When Ba2SnTeS6 (Pmn2_1) is calculated with r²SCAN (remark: doubtful: it includes the strain energy of another functional's geometry), the excess enthalpy over a mechanical mixture of Pnma BaTeS3 and Pnma BaSnS3 is 48.03 meV per atom.